Simulation summary

Task: estimate the r²SCAN-D4//ωB97X-D3(BJ) result for Al(CH3)3 + NH2 → Al(CH2)(CH3)2 + NH3 (abstraction, gas phase) (remark: the same calculation in ωB97M-V missed its lab check on activation energies; the saddle lies below the separated products).
Answer: 298 K activation enthalpy for the doublet channel measured from the separated-reactant asymptote -57.1 kJ/mol

Q: What does r²SCAN-D4//ωB97X-D3(BJ) give for the gas-phase abstraction Ir(EtCp)(CO)2 + O → Ir(cyclo[C(CH2CH2)CHCHCHCH])(CO)2 + OH (remark: the same calculation in ωB97M-V missed its lab check on activation energies; the saddle lies below the separated products)?
A: The activation enthalpy at 298 K relative to the separated reactants on the triplet surface is -67.1 kJ/mol.

Task: estimate the ωB97M-V//ωB97X-D3(BJ) result for the gas-phase abstraction Ni(tmeda)Cl2 + F → Ni(CH3N(CH2)CH2CH2N(CH3)CH3)Cl2 + HF (tmeda: tetramethylethylenediamine) (remark: this method missed its lab check on activation energies; spin-contaminated; part of the path wasn't followed, so the barrier may be higher).
Answer: 298 K activation enthalpy for the doublet channel measured from the separated-reactant asymptote -53.1 kJ/mol

Q: What does PBE0-D3(BJ)//ωB97X-D3(BJ) give for the reaction of WOF4 with HBr to form WOBrF3 and HF in the gas phase (remark: the same calculation in ωB97M-V missed its lab check on activation energies)?
A: The Δ‡H at 298 K (singlet PES, referenced to separated reactants) is 39.9 kJ/mol.

Q: What does PW6B95-D3(BJ)//ωB97X-D3(BJ) give for the gas-phase silylation Mo((CH3)3CN)2Cl2 + Si2H6 → Mo((CH3)3CN)2(SiH3)Cl + SiH3Cl (remark: not checked against measurements)?
A: The Δ‡H at 298 K (singlet PES, referenced to separated reactants) is 101.0 kJ/mol.

Task: estimate the PBE0-D3(BJ)//ωB97X-D3(BJ) result for the reaction of AlH(CH3)Cl with H2 to form AlH2Cl and CH4 in the gas phase (remark: the same calculation in ωB97M-V missed its lab check on activation energies).
Answer: Δ‡H at 298 K (singlet PES, referenced to separated reactants) 106.4 kJ/mol

Task: estimate the ωB97M-V//ωB97X-D3(BJ) result for the gas-phase ligand-exchange reaction AlH(CH3)Cl + SiH4 → AlH2Cl + SiH3CH3 (remark: not checked against measurements).
Answer: Δ‡H at 298 K (singlet PES, referenced to separated reactants) 100.6 kJ/mol

Task: estimate the PW6B95-D3(BJ)//ωB97X-D3(BJ) result for the reaction of Pt(CH3O)2F4 with CH3OH to form Pt(CH3O)3F3 and HF in the gas phase (remark: the same calculation in ωB97M-V missed its lab check on activation energies; strong spin-orbit coupling is left out).
Answer: activation enthalpy at 298 K relative to the separated reactants on the triplet surface 54.6 kJ/mol

Q: What does PBE0-D3(BJ)//ωB97X-D3(BJ) give for the gas-phase addition Mo((CH3)3CN)2Cl2 + SiH4 → Mo((CH3)3CNH)((CH3)3CN)(SiH3)Cl2 (remark: not checked against measurements)?
A: The Δ‡H at 298 K (singlet PES, referenced to separated reactants) is 106.3 kJ/mol.

Task: estimate the r²SCAN-D4//ωB97X-D3(BJ) result for the gas-phase ligand-exchange reaction SiHBr3 + AlH3 → SiH2Br2 + AlH2Br (remark: not checked against measurements).
Answer: Δ‡H at 298 K (singlet PES, referenced to separated reactants) -7.1 kJ/mol

Q: What does PW6B95-D3(BJ)//ωB97X-D3(BJ) give for the gas-phase protolysis Rh(C2H4)2(acac) + HBr → Rh(C2H4)2Br + Hacac (Hacac: acetylacetone (enol), acac: acetylacetonate) (remark: the same calculation in ωB97M-V missed its lab check on activation energies; the saddle lies below the separated products)?
A: The Δ‡H at 298 K (singlet PES, referenced to separated reactants) is 15.5 kJ/mol.

Q: What does PBE0-D3(BJ)//ωB97X-D3(BJ) give for the gas-phase abstraction Cu(P(CH3)3)(acac) + O → Cu(CH3C(O)CHC(CH2)O)(P(CH3)3) + OH (acac: acetylacetonate) (remark: the same calculation in ωB97M-V missed its lab check on activation energies; the saddle lies below the separated products)?
A: The activation enthalpy at 298 K relative to the separated reactants on the triplet surface is -58.5 kJ/mol.

Q: What does ωB97M-V//ωB97X-D3(BJ) give for SiH2I2 + CF3 → SiHI2 + CHF3 (abstraction, gas phase) (remark: this method missed its lab check on activation energies)?
A: The 298 K activation enthalpy for the doublet channel measured from the separated-reactant asymptote is 11.8 kJ/mol.

Q: What does PBE0-D3(BJ)//ωB97X-D3(BJ) give for the gas-phase abstraction Cu(dmap)2 + OH → Cu(CH3N(CH2)CH2CH(CH3)O)(dmap) + H2O (dmap: 1-dimethylamino-2-propoxide) (remark: the same calculation in ωB97M-V missed its lab check on activation energies; spin-contaminated)?
A: The Δ‡H at 298 K (singlet PES, referenced to separated reactants) is -33.1 kJ/mol.

Task: estimate the PBE0-D3(BJ)//ωB97X-D3(BJ) result for SiI2(CH3)(N(CH3)2)(g) + HI(g) → SiI3N(CH3)2(g) + CH4(g) (remark: the same calculation in ωB97M-V missed its lab check on activation energies).
Answer: Δ‡H at 298 K (singlet PES, referenced to separated reactants) 170.3 kJ/mol

Task: estimate the PBE0-D3(BJ)//ωB97X-D3(BJ) result for the reaction of Pt(CH3)Cl(CO)2 with HCl to form PtCl2(CO)2 and CH4 in the gas phase (remark: the same calculation in ωB97M-V missed its lab check on activation energies).
Answer: Δ‡H at 298 K (singlet PES, referenced to separated reactants) 113.3 kJ/mol

Task: estimate the r²SCAN-D4//ωB97X-D3(BJ) result for the reaction of GeCl2I2 with HI to form GeClI3 and HCl in the gas phase (remark: the same calculation in ωB97M-V missed its lab check on activation energies).
Answer: Δ‡H at 298 K (singlet PES, referenced to separated reactants) 113.0 kJ/mol

Task: estimate the rev-vdW-DF2//PBE0-D3(BJ) result for the gas-phase reaction CH3CH2NH2 → C2H4 + NH3 (remark: the same calculation in ωB97M-V missed its lab check on main-group barriers).
Answer: enthalpy barrier at 298 K for one step 251.6 kJ/mol

Q: What does PBE0-D3(BJ)//ωB97X-D3(BJ) give for the ligand swap between SiH[N(CH3)2]3 and Zn(C2H5)2 in the gas phase, forming Si(CH2CH3)[N(CH3)2]3 + ZnH(C2H5) (remark: not checked against measurements)?
A: The Δ‡H at 298 K (singlet PES, referenced to separated reactants) is 89.0 kJ/mol.

Q: What does r²SCAN-D4//ωB97X-D3(BJ) give for the protolytic ligand exchange Al(N(CH3)2)3 + PH3 → Al(N(CH3)2)2(PH2) + HN(CH3)2 in the gas phase (remark: the same calculation in ωB97M-V missed its lab check on activation energies)?
A: The Δ‡H at 298 K (singlet PES, referenced to separated reactants) is 42.4 kJ/mol.

Task: estimate the PBE0-D3(BJ)//ωB97X-D3(BJ) result for the gas-phase reaction Ru(cyclo[CHCHCHCHN])(EtCp) + C6H5OH → Ru(OC6H5)(cyclo[CHCHCHCHN]) + EtCpH (second reactant: a molecular model of a phenolic hydroxyl; surface modeled: an oxidised carbon mask, or a resist; EtCpH: 1-ethylcyclopentadiene) (remark: not checked against measurements; the saddle lies below the separated products; part of the path wasn't followed, so the barrier may be higher).
Answer: Δ‡H at 298 K (singlet PES, referenced to separated reactants) 172.9 kJ/mol

Task: estimate the PBE0-D3(BJ)//ωB97X-D3(BJ) result for the gas-phase ligand-exchange reaction MoO2Cl2 + SiF4 → MoO2ClF + SiClF3 (remark: not checked against measurements).
Answer: Δ‡H at 298 K (singlet PES, referenced to separated reactants) 103.0 kJ/mol

Task: estimate the PBE0-D3(BJ)//ωB97X-D3(BJ) result for the reaction of WHCl5 with H2 to form WH2Cl4 and HCl in the gas phase (remark: the same calculation in ωB97M-V missed its lab check on activation energies; a lower saddle may exist).
Answer: Δ‡H at 298 K (singlet PES, referenced to separated reactants) 77.1 kJ/mol

Q: What does PBE0-D3(BJ)//ωB97X-D3(BJ) give for the reaction of GeHI3 with HI to form GeI4 and H2 in the gas phase (remark: the same calculation in ωB97M-V missed its lab check on activation energies)?
A: The Δ‡H at 298 K (singlet PES, referenced to separated reactants) is 153.0 kJ/mol.

Q: What does PBE0-D3(BJ)//ωB97X-D3(BJ) give for MoBr4 + CH3CH(CH3)OH → Mo(CH3CH(CH3)O)Br3 + HBr (protonolysis, gas phase) (remark: the same calculation in ωB97M-V missed its lab check on activation energies; the saddle lies below the separated products)?
A: The activation enthalpy at 298 K relative to the separated reactants on the triplet surface is -4.3 kJ/mol.

Task: estimate the PBE0-D3(BJ)//ωB97X-D3(BJ) result for the gas-phase insertion reaction of SiF2 with SiH(CH3)3 giving CH3SiH(CH3)SiF2CH3 (remark: the same calculation in ωB97M-V missed its lab check on activation energies).
Answer: Δ‡H at 298 K (singlet PES, referenced to separated reactants) 104.5 kJ/mol

Task: estimate the PW6B95-D3(BJ)//ωB97X-D3(BJ) result for the gas-phase oxidative addition Rh(acac) + HF → RhH(acac)F (acac: acetylacetonate) (remark: the same calculation in ωB97M-V missed its lab check on activation energies; a ground state's spin is unsure).
Answer: activation enthalpy at 298 K relative to the separated reactants on the triplet surface 53.8 kJ/mol

Q: What does PW6B95-D3(BJ)//ωB97X-D3(BJ) give for the gas-phase protolysis Ga(C2H5)3 + PH3 → Ga(C2H5)2(PH2) + C2H6 (remark: the same calculation in ωB97M-V missed its lab check on activation energies)?
A: The Δ‡H at 298 K (singlet PES, referenced to separated reactants) is 90.0 kJ/mol.

Task: estimate the ωB97M-V//ωB97X-D3(BJ) result for the gas-phase ligand-exchange reaction NbH3Cl2 + SiH4 → NbH4Cl + SiH3Cl (remark: not checked against measurements; the saddle lies below the separated products).
Answer: Δ‡H at 298 K (singlet PES, referenced to separated reactants) 71.7 kJ/mol

Task: estimate the ωB97M-V//ωB97X-D3(BJ) result for the gas-phase protolysis InH2Cl + H2 → InH3 + HCl (remark: this method missed its lab check on activation energies).
Answer: Δ‡H at 298 K (singlet PES, referenced to separated reactants) 121.3 kJ/mol

Task: estimate the PBE0-D3(BJ)//ωB97X-D3(BJ) result for the gas-phase abstraction Ru(cod)(CO)3 + O → Ru(cyclo[CH2CH2CHCHCH2CHCHCH])(CO)3 + OH (cod: 1,5-cyclooctadiene) (remark: the same calculation in ωB97M-V missed its lab check on activation energies; the saddle lies below the separated products).
Answer: activation enthalpy at 298 K relative to the separated reactants on the triplet surface -97.8 kJ/mol

Q: What does ωB97M-V//ωB97X-D3(BJ) give for the reaction of MoF5 with CH3OH to form Mo(CH3O)F4 and HF in the gas phase (remark: this method missed its lab check on activation energies)?
A: The 298 K activation enthalpy for the doublet channel measured from the separated-reactant asymptote is -23.7 kJ/mol.